At the B3LYP-D4/C-PCM with no outer waters level, aqueous [BOF2(OH)]²⁻ (tetrahedral, singlet) shows a length of the B–F bond of 1.515 Å, a B–O bond length for the oxo ligand of 1.363 Å and a r(B-OH) of 1.492 Å.